a 5-layer stack of MoS2 in AbA CaC AbA BcB CbC stacking, sites lettered from the bottom, anions in capitals by HSE06 on r2SCAN+rVV10 geometries (remark: not checked against measurements) => E_VBM(Γ) − E_vac (top side) -5.796 eV, contribution of layer 1 from the bottom to the valence band maximum 3 %, contribution of layer 2 from the bottom to the valence band maximum 15 %, contribution of layer 3 from the bottom to the valence band maximum 36 %, contribution of layer 4 from the bottom to the valence band maximum 37 %, contribution of layer 5 from the bottom to the valence band maximum 9 %
stepped Si(001)-(2×1) with rebonded SB steps, H-terminated except at the reaction site, reaction AsH3(g) → AsH2* + H* (dissociative adsorption) at two neighbouring rebonded atoms at a step's foot (bare Ge and bare Ge), surface supercell of 4.73 nm² by transition-state theory on rev-vdW-DF2//r2SCAN+rVV10 (remark: r2SCAN+rVV10 missed its lab check on barriers) => log10 of the rate coefficient in s⁻¹ for crossing the barrier out of the adsorbed state at 400 °C 11.3, log10 of the rate coefficient in s⁻¹ for crossing the barrier out of the adsorbed state at 600 °C 11.5, log10 of the rate coefficient in s⁻¹ for crossing the barrier out of the adsorbed state at 800 °C 11.6, log10 of the rate coefficient in s⁻¹ for crossing the barrier out of the adsorbed state at 1000 °C 11.6
the gas-phase ion-pair formation e⁻ + SnFCl3 → SnCl3⁺ + F⁻ + e⁻ by CCSD(T)//ωB97X-D3(BJ) (remark: not checked against measurements) => thermodynamic threshold energy at 0 K 10.01 eV
aminated monoclinic HfO2(001), with 3.8 bridging NH2 and 3.8 bridging OH per nm², C atom (in C6H18HfN3; bonded to 3 H and N; one of 6 alike) of the adsorbed product of the step N-H* + Hf(NMe2)4 → N-Hf(NMe2)3* + HNMe2, coverage 0.95 per nm² by r2SCAN ΔSCF on r2SCAN+rVV10 geometries (remark: not checked against measurements; the surface is metastable, as it has a lower form; the product may have lower forms) => C 1s core-level shift with respect to C bound to 3 H and N in gas-phase Hf(NMe2)4 -1.23 eV, C 1s BE shift due to initial-state effects, relative to C with bonds to 3 H and N in Hf(NMe2)4 vapor -0.08 eV, core-hole screening contribution to the C 1s core-level shift with respect to C bound to 3 H and N in gas-phase TDMAH -1.15 eV
ligand-exchange intermediate for NbF5(g) + AlH3(g) → NbHF4(g) + AlH2F(g), 2S+1 = 1, both reactant-side and product-side bonds present by ωB97X-D3(BJ) => relative entropy at 298 K and 1 bar (vs. separated reactants) -142.4 J/(mol K), r_Nb–Al (extra reactant–reactant bond) 2.97 angstrom, Nb-Al MBO (additional reactant–reactant bond) 0.21, Hirshfeld partial charge summed over the first reactant's atoms 0.00 e
CHCHCHC adsorbed on O-precovered Rh(111) with 6.0 O atoms per nm², A = 1.01 nm² by rev-vdW-DF2 => shortest C–Rh bond length between adsorbate and surface 1.91 angstrom, largest C-C bond length inside the adsorbate 1.41 angstrom, C–H bond length in the adsorbate 1.10 angstrom
acid-base equilibrium Ag(NH2OH)(H2O)3⁺ = Ag(NH2OH)(OH)⁰ + 2 H2O + H⁺ in aqueous medium, ligand, in any protonation state: hydroxylamine by r2SCAN-D4/SMD//B3LYP-D4 with no outer waters and a literature proton hydration energy (remark: the same calculation in ωB97M-V/SMD missed its lab check; the method's mean absolute error on like measurements is 4.0 log units) => −log Ka at 25 °C 8.5
an isolated pair of neutral P and Bi atoms, lowest electronic state found, head-on collision, by centre-of-mass energy by scalar-relativistic LDA (remark: not checked against measurements) => internuclear separation at closest approach for E = 300 eV 0.849 angstrom, internuclear separation at closest approach for E = 1000 eV 0.607 angstrom, internuclear separation at closest approach for E = 3000 eV 0.4217 angstrom
the reaction Ti(CH3CH(CH3)O)4(NH2)* → Ti(CH3CH(CH3)O)4* + NH2* on N/Ti-terminated TiN(100) by harmonic transition-state theory on r2SCAN+rVV10//rev-vdW-DF2 (remark: the same calculation in rev-vdW-DF2 missed its lab check on barriers) => log10 kf(200 °C) in s⁻¹ 1.5, log10 kf(300 °C) in s⁻¹ 3.5, log10 kf(400 °C) in s⁻¹ 5.0, log10(k_rev/s⁻¹) at 300 °C, per site at unit coverages 6.1
*SiH2F2 → *SiH2F + *F on t-MoSi2(112) (tetragonal phase, Si-terminated) by harmonic transition-state theory on optB88-vdW//rev-vdW-DF2 (remark: the same calculation in rev-vdW-DF2 missed its lab check on barriers) => log10 kf(200 °C) in s⁻¹ 3.2, log10 kf(300 °C) in s⁻¹ 4.6, log10 kf(400 °C) in s⁻¹ 5.7, log10(k_rev/s⁻¹) at 300 °C, per site at unit coverages -2.5, log10 of the reactive sticking probability at 300 °C -8.1
the reaction SiH2CH2CHCH2* → SiHCH2CHCH2* + H* on Co/Si-terminated CoSi2(110) by RPBE//rev-vdW-DF2 => activation energy (Ea) relative to the adsorbed reactant state 0.40 eV
the reaction Ni(CH3CH(CH2)CH3)Cl* → Ni(CH3C(CH2)CH3)Cl* + H* on Al/Ni-terminated NiAl(110) by harmonic transition-state theory on RPBE//rev-vdW-DF2 (remark: the barrier may be too low, as DFT didn't follow the whole path) => log10 kf(200 °C) in s⁻¹ 8.5, log10 kf(300 °C) in s⁻¹ 9.3, log10 kf(400 °C) in s⁻¹ 9.8, log10(k_rev/s⁻¹) at 300 °C, per site at unit coverages 5.6